DFT-HSE06 predicts that trigonal Ba2CaSe3 [#164] has a conduction-band effective mass of 0.40 m_0.